SnHf$_{4}$N$_{3}$ (space group P6$_{3}$/mmc), (0001) surface; r2SCAN; electron work function 4.84 eV
potassium ytterbium selenide (space group R$\bar{3}$m), (0001) surface; r2SCAN+rVV10; electron work function 1.91 eV
V$_{3}$C (space group P6$_{3}$22), (10$\bar{1}$1) surface; r2SCAN; electron work function 3.66 eV
PtNb$_{2}$Te$_{6}$ (space group C2/m), (2 0 $\bar{1}$) surface; r2SCAN+rVV10; electron work function 4.78 eV